Simulation summary

When orthorhombic Ge2 Si4 W3 in Fmm2, no. 42 (+1.6% biaxial (010) strain at constant perpendicular cell length) is calculated with PBE (remark: doubtful), the density of states within about 0.2 eV of the Fermi energy is 0.150 states/eV per atom.
We ran PBEsol+SOC on Sn2GeSi in Pmm2 (+1.5% biaxial strain in the (001) plane, other dimensions held) and found that its density of states within about 0.2 eV of the Fermi energy is 0.076 states/eV per atom.